{"compound": "Ga4TeSSe2", "system": "2D slab", "method": "DFT (PBEsol)", "remark": "doubtful", "electron affinity [eV]": 4.1}
{"compound": "CdGeSe2", "system": "2D slab", "method": "hybrid DFT (HSE06)", "remark": "doubtful", "electron affinity [eV]": 5.6}
{"compound": "AlN", "system": "2D slab", "method": "revPBE+D3", "electron affinity [eV]": 1.7}
{"compound": "CdSnCl4", "system": "2D slab", "method": "HSE03", "electron affinity [eV]": 3.6}
{"compound": "Sn3MgO4", "system": "2D slab, biaxial strain ε∥ = +1.5%", "method": "PBE+D3(BJ)", "remark": "doubtful", "electron affinity [eV]": 2.1}
{"compound": "As2Te3", "system": "2D slab", "method": "DFT (PBE)", "electron affinity [eV]": 4.0}
{"compound": "Ga2SeS", "system": "2D slab, biaxial strain ε∥ = +4%", "method": "DFT (r2SCAN)", "remark": "doubtful", "electron affinity [eV]": 4.4}
{"compound": "Sb2S3", "system": "sheet, +1.6% uniaxial strain along a shortest lattice vector", "method": "BLYP", "electron affinity [eV]": 5.0}
{"compound": "SnS", "system": "sheet, +3.2% uniaxial strain along a shortest lattice vector", "method": "DFT (PBE)", "remark": "doubtful: the k-points may have missed a band edge, or a crossing of bands", "electron affinity [eV]": 3.3}
{"compound": "MoSeTe", "system": "sheet", "method": "DFT (PBE)", "electron affinity [eV]": 3.9}
{"compound": "SnSSe", "system": "2D slab", "method": "DFT (PBE)", "remark": "doubtful", "electron affinity [eV]": 6.2}
{"compound": "Mo3S5Te", "system": "sheet", "method": "BLYP", "remark": "doubtful", "electron affinity [eV]": 4.7}
{"compound": "In5GaSe6", "system": "2D slab, biaxial strain ε∥ = +1%", "method": "DFT (PBEsol)", "remark": "doubtful", "electron affinity [eV]": 4.4}
{"compound": "TiZr2S6", "system": "2D slab, uniaxial strain of +2.4% in the sheet plane, transverse to the shortest primitive vector", "method": "DFT (PBE)", "electron affinity [eV]": 5.5}
{"compound": "SbGaSe2Te", "system": "2D slab", "method": "DFT (PBEsol)", "remark": "doubtful", "electron affinity [eV]": 4.4}
{"compound": "GeSe", "system": "2D slab, +6% uniaxial strain along the shortest lattice vector, other dimensions fixed", "method": "DFT (PBEsol)", "electron affinity [eV]": 3.8}